DFT results

Formula; Symmetry; Functional; Electronic density of states near the Fermi level (within about 0.2 eV) [states/eV per atom]
Ti4NbN5; No. 87; vdW-DF-cx; 0.374